Simulation summary

ordered Nb₀.₅Ta₀.₅Ge (space group P4/mmm) | LDA (remark: doubtful: it includes the strain energy of another functional's geometry) | formation energy -0.04 eV per atom